- hydroxylated monoclinic HfO2(-111), with 2.3 terminal OH and 2.3 bridging OH per nm², Cl atom (bonded to Ta; Cl-Ta 2.33 Å) of intact adsorbed TaCl5, coverage 0.76 per nm²: r2SCAN on r2SCAN+rVV10 geometries (remark: a bond of the surface opens) Cl Bader charge (ground state) -0.55 e, Bader charge on Cl in the core-hole state, including the charge of the hole 0.09 e, screening electrons gained by the adsorbate with the core hole (Bader count, which overstates charge transfer) 0.24
- bare α-Al2O3(0001), Cl atom (in Cl3Ge; bonded to Ge, and to Al of the surface) of reacted GeCl4 (split into Cl3Ge (on Al and O) and Cl (on Al)), coverage 0.73 per nm²: r2SCAN on r2SCAN+rVV10 geometries (remark: other products may be lower) Cl Bader charge (ground state) -0.57 e, Bader charge on Cl in the core-hole state, including the charge of the hole 0.07 e, screening electrons gained by the adsorbate with the core hole (Bader count, which overstates charge transfer) 0.20
- α-cristobalite SiO2(101) with 2.4 OSiMe3 and 2.4 OH per nm², Cl atom (bonded to Al; one of 3 alike) of intact adsorbed AlCl3, coverage 0.61 per nm²: r2SCAN on r2SCAN+rVV10 geometries (remark: one of several forms of this termination) Cl Bader charge (ground state) -0.80 e, Bader charge on Cl in the core-hole state, including the charge of the hole 0.03 e, screening electrons gained by the adsorbate with the core hole (Bader count, which overstates charge transfer) 0.09, range of initial-state Cl 2p3/2 core-level shifts among like atoms (max − min) 0.22 eV
- Si(110), with one H on each top Si atom, Cl atom (in Cl2HMoO2; bonded to Mo; one of 2 alike) of reacted MoO2Cl2 (turned into Cl2HMoO2 (with H from the slab, on Si)), coverage 0.80 per nm²: r2SCAN on r2SCAN+rVV10 geometries (remark: other products may be lower) Cl Bader charge (ground state) -0.47 e, range of initial-state Cl 2p3/2 core-level shifts among like atoms (max − min) 0.06 eV
- TiN(111), with a full layer of O in the places of the next N, and H on one O in three, Cl atom (bonded to Al; accepting an H bond from O) of intact adsorbed AlMe2Cl, coverage 1.08 per nm²: r2SCAN on r2SCAN+rVV10 geometries (remark: an idealized termination; the hole is probably overscreened in this small cell) Bader charge on Cl in the core-hole state, including the charge of the hole -0.01 e, screening electrons gained by the adsorbate with the core hole (Bader count, which overstates charge transfer) 0.21
- bare (0001)-oriented ruthenium surface, Cl atom (bonded to Si, and to Ru of the surface; one of 3 alike) of intact adsorbed SiCl4, areal coverage of 0.99 per square nanometer: r2SCAN on r2SCAN+rVV10 geometries (remark: at best metastable, as a reacted form is lower) Cl Bader charge (ground state) -0.73 e, Bader charge on Cl in the core-hole state, including the charge of the hole -0.15 e, screening electrons gained by the adsorbate with the core hole (Bader count, which overstates charge transfer) 0.61
- bare hexagonal La2O3(0001) surface, Cl atom (in Cl3Hf; bonded to Hf, and to 2 La of the surface) of the adsorbed product of the step HfCl4 → HfCl3* + Cl*, areal coverage of 0.83 per square nanometer: r2SCAN on r2SCAN+rVV10 geometries (remark: the product may have lower forms; a little less sure, as it converged slowly) Bader charge on Cl in the core-hole state, including the charge of the hole 0.00 e, screening electrons gained by the adsorbate with the core hole (Bader count, which overstates charge transfer) 0.17
- bare (111)-oriented iridium surface, Cl atom (in Cl2In; bonded to In) of reacted InCl3 (split into Cl2In (on Ir) and Cl (on Ir)), areal coverage of 0.98 per square nanometer: r2SCAN on r2SCAN+rVV10 geometries (remark: other products may be lower) Cl Bader charge (ground state) -0.54 e
- clean Si-Co-Si trilayer-terminated CoSi2(111), Cl atom (bonded to Si and Co of the surface) of reacted InCl3 (split into Cl2In (on Co and Si) and Cl (on Co and Si)), areal coverage of 0.91 per square nanometer: r2SCAN on r2SCAN+rVV10 geometries (remark: other products may be lower) Cl Bader charge (ground state) -0.67 e, Bader charge on Cl in the core-hole state, including the charge of the hole -0.09 e, screening electrons gained by the adsorbate with the core hole (Bader count, which overstates charge transfer) 0.48
- clean C54-TiSi2(001) slab, Cl atom (bonded to Ti of the surface) of reacted TiCl4 (split into Cl3Ti (on Si and Ti) and Cl (on Ti)), areal coverage of 0.64 per square nanometer: r2SCAN on r2SCAN+rVV10 geometries (remark: the thin slab distorts; the surface is metastable, as it has a lower form; other products may be lower) Cl Bader charge (ground state) -0.64 e, Bader charge on Cl in the core-hole state, including the charge of the hole -0.02 e, screening electrons gained by the adsorbate with the core hole (Bader count, which overstates charge transfer) 0.45